{"compound": "freestanding (111)-oriented ZrO2 thin film 2 cation layers thick, cut from the ferroelectric orthorhombic Pca2_1 phase", "system": "polar axis c, with 4 × (O replaced by 2 F) on each face per 46 Å² cell, faces named by its polarization as cut", "method": "PBEsol on r²SCAN+rVV10 geometries", "remark": "not checked against measurements; the film left that phase as it relaxed, and what it became depends on the search; the phase may yet survive in DFT", "ΔE_vac (P+ surface minus P− surface) [eV]": -0.11}
{"compound": "freestanding (0001)-oriented film of wurtzite GaN (P63mc, 6 cation layers thick)", "system": "2×2 cell, with 1 × (F⁻ added on the positive face and H⁺ added on the negative face) per 35 Å² cell", "method": "PBEsol on r²SCAN+rVV10 geometries", "remark": "not checked against measurements; the relaxation didn't fully converge; unsure, as the film's gap is nearly or fully closed in r2SCAN+rVV10; without spin, though a triplet is lower in r2SCAN+rVV10; it may have no barrier to the lower form; sensitive to the arrangement of H; only metastable", "ΔE_vac (P+ surface minus P− surface) [eV]": -0.49}